First-principles data

CoPd5Ge3 (R3m), double counting: fixed, bands: pbesol, kelvin: 600 by PBEsol+DMFT at 600 K with a fixed double counting, paramagnetic -> paramagnetic DMFT band gap 0.0 eV, effective mass enhancement from dynamical mean-field theory 1.64, DMFT Sommerfeld coefficient C_el/T per formula unit 21.4 mJ/(mol K²), maximum persistent local magnetic moment along one axis in the paramagnetic state (DMFT) 0.62 Bohr magnetons, largest instantaneous local magnetic moment along one axis from DMFT 1.49 Bohr magnetons
TiNbFe4Sn2 (P4/mmm), (211) surface by r²SCAN -> surface energy σ 1.88 J/m²
Ca2SnI3 (P-3m1) by r²SCAN+rVV10 -> mass fraction released as I in the first step 21.9 %
BiMn3O6 (P-1) by r²SCAN -> volume 11.6 Å³/atom
Be7C2N2 (R3m) by HSE06 -> calculated E_g 1.93 eV
Nb4SbS8 (Pmma) by r²SCAN+rVV10 -> magnetic moment 0.00 μ_B/atom
Ba4Sc2Cr5HfGe2VO8 (P4/mmm) by r²SCAN -> volume 16.6 Å³/atom
Ti4Co8Sn3Si (I4/mmm) by r²SCAN -> magnetic moment 0.50 μ_B/atom
FeMoO3 (R3c), transition: Néel by r²SCAN+U fit to orders, Monte Carlo -> Néel temperature from energy mapping 370 K
Co5O4(AsO4) (F-43m), start: HSE06 by spin-polarised G0W0@HSE06 -> energy of the lowest unoccupied d state relative to the CBM (G0W0 on HSE06) 0.16 eV
Ba3Ni3As4 (P-62m) by r²SCAN -> volume 26.1 Å³/atom
NaBa2Cu2O5 (Immm) by r²SCAN+U -> heat of formation -1.68 eV per atom
silicon(IV) fluoride(111) surface (I-43m) by r²SCAN+D4 -> surface energy σ 0.12 J/m²
LuMoGe (Amm2) by r²SCAN -> magnetic moment 0.00 μ_B/atom
CaAgTe2 (C2) by r²SCAN -> calculated E_g 0.00 eV
Hf3Tc4Zn (P4/mmm) by r²SCAN -> heat of formation -0.32 eV per atom
NaSc2Ti2VN6 (P-3m1) by PBEsol -> mass density 4.64 g/cm3, energy above the convex hull of competing phases 27 meV/atom, electronic DOS g(E_F) 0.12 per eV per atom
Al2TaO5 (P1) by r²SCAN -> volume 9.7 Å³/atom
Ni2Sb2Te5 (R-3m) by r²SCAN+rVV10 -> mass density 7.17 g/cm3, energy above the convex hull of competing phases 69 meV/atom, cohesive energy per atom 3.25 eV per atom, electronic DOS g(E_F) 0.30 per eV per atom
Sr12Co5FeGa6As6O18 (C222) by PBEsol -> mass density 6.06 g/cm3, energy above the convex hull of competing phases 8 meV/atom, electronic DOS g(E_F) 0.22 per eV per atom
MoRh8 (C2/m) by r²SCAN -> modulus of elasticity in shear 160 GPa, modulus of elasticity in tension 405 GPa
RbLiGa2Te4 (P3_1) by HSE06 -> calculated lowest direct bandgap 2.21 eV, calculated energy gap including spin-orbit interaction 1.93 eV, mass density 4.56 g/cm3, energy above the convex hull of competing phases 45 meV/atom
Ru2O5 (C2/c) by HSE06 -> calculated lowest direct bandgap 1.18 eV
CuV8O20 (C2) by r²SCAN -> heat of formation -2.38 eV per atom